| Formula | Space group | Theory | Result |
|---|---|---|---|
| CuAu-ordered InAlAs2 | P-4m2 | r2SCAN+rVV10 and r2SCAN | effective e_33 along the optimum direction 0.04 C m⁻²; effective d_33 along the optimum direction 0.4 pC/N; maximum shear piezoelectric coefficient d 0.8 pC/N; unsigned hydrostatic piezo coefficient d_h 0.0 pC/N; maximum longitudinal g coefficient 3.8 mV m/N; highest thickness coupling coefficient k_t² 0.0 % |
| Tl2HgGeTe4 | I-42m, tetragonal | r2SCAN+rVV10 and r2SCAN | effective e_33 along the optimum direction 0.46 C m⁻²; effective d_33 along the optimum direction 17.3 pC/N; maximum shear piezoelectric coefficient d 30.6 pC/N; unsigned hydrostatic piezo coefficient d_h 0.0 pC/N; maximum longitudinal g coefficient 62.6 mV m/N; highest thickness coupling coefficient k_t² 1.8 % |
| LiHSeO3 | P212121 | r2SCAN | effective e_33 along the optimum direction 0.03 C m⁻²; effective d_33 along the optimum direction 0.9 pC/N; maximum shear piezoelectric coefficient d 6.1 pC/N; unsigned hydrostatic piezo coefficient d_h 0.0 pC/N; highest thickness coupling coefficient k_t² 0.1 %; maximum squared thickness-shear coupling factor 0.6 % |
| CsB3O5 | P212121 | r2SCAN | effective e_33 along the optimum direction 0.07 C m⁻²; effective d_33 along the optimum direction 1.8 pC/N; maximum shear piezoelectric coefficient d 6.2 pC/N; unsigned hydrostatic piezo coefficient d_h 0.0 pC/N; maximum longitudinal g coefficient 34.4 mV m/N; highest thickness coupling coefficient k_t² 0.2 % |
| CdSiN2 | Pna21, orthorhombic | r2SCAN | effective e_33 along the optimum direction 0.86 C m⁻²; effective d_33 along the optimum direction 3.6 pC/N; maximum shear piezoelectric coefficient d 5.6 pC/N; unsigned hydrostatic piezo coefficient d_h 0.4 pC/N; maximum longitudinal g coefficient 34.1 mV m/N; highest thickness coupling coefficient k_t² 1.9 % |
| GaSnMoO6 | P42nm, tetragonal | r2SCAN+U and HSE06 | effective e_33 along the optimum direction 0.28 C m⁻²; effective d_33 along the optimum direction 1.0 pC/N; maximum shear piezoelectric coefficient d 2.3 pC/N; unsigned hydrostatic piezo coefficient d_h 0.5 pC/N; maximum longitudinal g coefficient 4.4 mV m/N; highest thickness coupling coefficient k_t² 0.1 % |
| strontium tetraborate (SrB4O7) | Pmn21, orthorhombic | r2SCAN | effective e_33 along the optimum direction 0.49 C m⁻²; effective d_33 along the optimum direction 1.5 pC/N; maximum shear piezoelectric coefficient d 2.3 pC/N; unsigned hydrostatic piezo coefficient d_h 2.8 pC/N; maximum longitudinal g coefficient 19.2 mV m/N; highest thickness coupling coefficient k_t² 0.9 % |
| SrGe3S4 | Pm | r2SCAN | effective e_33 along the optimum direction 0.56 C m⁻²; effective d_33 along the optimum direction 10.5 pC/N; maximum shear piezoelectric coefficient d 37.2 pC/N; unsigned hydrostatic piezo coefficient d_h 7.5 pC/N; maximum longitudinal g coefficient 52.0 mV m/N; highest thickness coupling coefficient k_t² 1.6 % |
| La2BiO5 | C2, monoclinic | r2SCAN | effective e_33 along the optimum direction 0.60 C m⁻²; effective d_33 along the optimum direction 7.4 pC/N; unsigned hydrostatic piezo coefficient d_h 1.9 pC/N; maximum longitudinal g coefficient 55.2 mV m/N; highest thickness coupling coefficient k_t² 2.3 %; maximum squared thickness-shear coupling factor 1.7 % |
| BaGa2O4 | Cmc21 | r2SCAN | effective e_33 along the optimum direction 0.79 C m⁻²; effective d_33 along the optimum direction 8.7 pC/N; maximum shear piezoelectric coefficient d 10.8 pC/N; unsigned hydrostatic piezo coefficient d_h 3.3 pC/N; maximum longitudinal g coefficient 85.8 mV m/N; highest thickness coupling coefficient k_t² 4.6 % |
| stannous oxide (SnO) | Pmn21, orthorhombic | r2SCAN+rVV10 and r2SCAN | effective e_33 along the optimum direction 0.73 C m⁻²; effective d_33 along the optimum direction 65.6 pC/N; maximum shear piezoelectric coefficient d 74.6 pC/N; unsigned hydrostatic piezo coefficient d_h 31.8 pC/N; maximum longitudinal g coefficient 432 mV m/N; highest thickness coupling coefficient k_t² 23.1 % |
| indium oxide hydroxide (InO(OH)) | Pmn21, orthorhombic | r2SCAN | effective e_33 along the optimum direction 1.09 C m⁻²; effective d_33 along the optimum direction 5.0 pC/N; maximum shear piezoelectric coefficient d 5.7 pC/N; unsigned hydrostatic piezo coefficient d_h 4.7 pC/N; maximum longitudinal g coefficient 51.0 mV m/N; highest thickness coupling coefficient k_t² 5.5 % |